Zn/Nb co-doped zinc-blende GaN (4.17% Zn and 2.08% Nb, as fractions of cation sites), zero external stress, random alloy modelled by one Ga45Zn2NbN48 SQS by r²SCAN+rVV10 => effective coordination number of N 4.0, mean bond length of N 1.947 Å